* MgZnGe2Te6 (Pm): DFT (PBEsol) V/N 28 Å^3/atom
* AgCuPtZn (Pmm2, #25): r2SCAN meta-GGA V/N 14 Å^3/atom
* Al2GaSb3 (Cm, #8): MACE-MPA-0 (machine-learned potential) V/N 30 Å^3/atom
* rock-salt SeSn, neutral Sn-on-Se antisite defect, 32-atom cell, Se-rich: MACE-MPA-0 (machine-learned potential) ΔEf 2.3 eV
* β-Sn (I41/amd), (110) surface, 6.3 Å film: DFT-LDA electron work function 4.3 eV; vs experiment: Sn (I41/amd): work function 4.28 eV (photoelectric)
* Ca2NCl (R-3m), (11-20) surface, 10.9 Å film: DFT (PBE) calculated electronic band gap 1.3 eV
* tetragonal BaO3Pb (100) (I4/mcm, #140), 6.0 Å film: PBE+D3 ionization potential 5.5 eV
* Te8WZr (100) (P422, #89), 19.8 Å film: DFT (PBE) average nearest-neighbor distance 2.873 Å, film thickness measured between the outermost atomic centers 17.42 Å, smallest interatomic separation 2.841 Å
* Al2Cu (10-10) (P-3m1, #164), 9.8 Å film: DFT (PBEsol) (remark: doubtful) density of states within about 0.2 eV of the Fermi energy 0.361 states/eV per atom
* Al3AsGa5N3Sb4 (P3m1, #156): DFT (PBE) (remark: doubtful: it includes the strain energy of another functional's geometry) E_f 0.0 eV atom⁻¹
* ZrTi2H3 (Pm), Mo substituting for Ti (site 2 of 2), 1 in 8: DFT (PBE) substitution energy 0.6 eV
* S2Se4Sn3 (Cm, #8), sheet, 1 layer: DFT-LDA (remark: doubtful) E_vac − E_CBM 5.4 eV
* ZrSnS4 (Imma), (110) surface, 7.6 Å film: DFT (PBE) E_vac − E_CBM 5.4 eV
* MgLiP (P-62m), (10-10) surface, 17.0 Å film: HSE06@PBE ionization potential 4.3 eV
* LiO3Os (11-20) (R-3c, #167), 5.1 Å film: MACE-MPA-0 (machine-learned potential) surface energy σ 1.2 J m-2
* CGe7 (P-43m, #215): LAK (remark: doubtful: it includes the strain energy of another functional's geometry) E_f 0.3 eV atom⁻¹